{"compound": "tetragonal Si5CGe4", "space_group": "I-4", "system": "neutral Si-on-Ge antisite, 40-atom supercell, referenced to the pure elements", "method": "PET-OMAD-S (machine-learned potential)", "defect formation enthalpy ΔHf [eV]": -0.04}
{"compound": "PtNiRu2", "space_group": "P4mm", "method": "r2SCAN", "bulk modulus [GPa]": 282}
{"compound": "tetragonal La8Rh5Co", "space_group": "I-4", "system": "Pd substitutional on Rh (site 1 of 2), 1 of 10 replaced", "method": "r2SCAN", "lattice constant a [Å]": 8.946, "unit-cell parameter c [Å]": 9.010, "avg. dopant–NN distance (4 neighbors) [Å]": 2.917, "ΔV/V (per-atom volumes) [%]": 0.612}
{"compound": "BSe", "system": "C substitutional on B in a sheet, 1 of 32 replaced", "method": "HISS", "remark": "doubtful", "ionization potential [eV]": 3.68}
{"compound": "thortveitite-type Sc2Ge2O7", "space_group": "C2/m", "system": "W substituting for Ge, 1 in 6", "method": "r2SCAN+D3(BJ)", "net spin magnetic moment per cell [μB]": 2, "maximum spin magnetic moment on a single atom [μB]": 0.891}
{"compound": "LuAgTe2", "space_group": "P-421m", "system": "(101) surface, 7.7 Å film", "method": "HSE06", "EA [eV]": 3.60}
{"compound": "rhombohedral Au2CuSn", "space_group": "R3m", "method": "r2SCAN", "near-Fermi-level density of states (DOS, window half-width ≈ 0.4 eV) [states/eV per atom]": 0.314}
{"compound": "(100) orthorhombic VRhAs surface", "space_group": "Pnma", "system": "film 6.0 angstroms in thickness", "method": "r2SCAN", "remark": "doubtful: this method may have relaxed the cell to another structure than the given one", "WF [eV]": 4.08}
{"compound": "(100) tetragonal Nb8Ni surface", "space_group": "I4/mmm", "system": "film 4.8 angstroms in thickness", "method": "HISS", "remark": "doubtful", "near-Fermi-level density of states (DOS, window half-width ≈ 0.2 eV) [states/eV per atom]": 0.674}
{"compound": "Si4CGe3", "space_group": "Pmm2", "system": "neutral Si-on-Ge antisite (site 2 of 2), 32-atom cell, from the pure elements", "method": "PBEsol", "remark": "doubtful: it includes the strain energy of another functional's geometry", "defect formation enthalpy ΔHf [eV]": -0.07}
{"compound": "GeSiO4", "space_group": "Cmmm", "method": "LDA", "theoretical min. direct gap [eV]": 3.413}
{"compound": "monoclinic BeCdZn2S4", "space_group": "Cm", "system": "Se substitutional on S (site 1 of 8), 1 of 16 replaced", "method": "TM", "remark": "doubtful: it includes the strain energy of another functional's geometry", "energy of substitution [eV]": 0.40}